Computed values

rev-vdW-DF2 on r2SCAN+rVV10 geometries run on one Cs atom on a substrate-free 1T-PtSe2 single layer with an isolated Se vacancy in the upper atomic plane of Se (remark: the same calculation in r2SCAN+rVV10 missed its lab check) finished: binding energy at the most stable site, relative to the free atom (positive = bound) = 2.86 eV, energy at the penetration transition state, referenced to the free atom = 2.19 eV, energy at the global minimum site vs. adatom on the pristine sheet = -0.91 eV, transition-state energy for passing through the sheet, relative to an adatom on the pristine sheet = 4.14 eV
rev-vdW-DF2//r2SCAN+rVV10 run on a-SiO2 with an OH site density of 4.1 sites/nm², reaction O-H* + HfCp2Cl2 → O-Hf(C5H5)2Cl* + HCl (HfCp2Cl2 = dichlorobis(cyclopentadienyl)hafnium) at a full inhibitor layer of (dimethylamino)trimethylsilane (bound by SiMe3(NMe2) + H* → SiC3H9* + C2H7N; 2.8 per nm²), surface cell area 1.45 nm² (remark: not checked against measurements; a higher saddle may lie on the way; one patch of a glass that a learned potential made; the slab has a lower form) finished: ΔE‡ relative to the separated reactants = 2.78 eV, activation energy E_a referenced to the adsorbed state = 3.34 eV, shift of the transition-state energy by the inhibitor, inhibited less uninhibited surface, each at its best site = 3.07 eV
r²SCAN run on Rh [Fm-3m], free-standing 1.76 nm thick (111) film, 8 atomic layers, with 8 N atoms/nm² adsorbed in an ordered layer on the top face, 300 K, current along [10-1] (remark: not checked against measurements; magnetic here, unlike the bulk, perhaps spuriously; functionals differ widely on its moments; the adsorbed layer is unstable against desorbing as molecules) finished: ballistic conductance per unit width at E − E_F = -0.2 eV = 35.6 G₀/nm, ballistic conductance per unit width at E − E_F = -0.1 eV = 36.1 G₀/nm, ballistic conductance per unit width at E − E_F = +0.1 eV = 33.6 G₀/nm, ballistic conductance per unit width at E − E_F = +0.2 eV = 32.7 G₀/nm
PBEsol on r2SCAN+rVV10 geometries run on perovskite-type CaHfO3, biaxially strained (001) film, ε = -2%, space group P21/m, pseudo-cubic frame with a ≤ b (remark: not checked against measurements) finished: average Born effective charge of O along the a axis = -2.71 e, average O Born charge Z* parallel to b = -2.63 e, mean Born effective charge Z*_cc of O = -2.68 e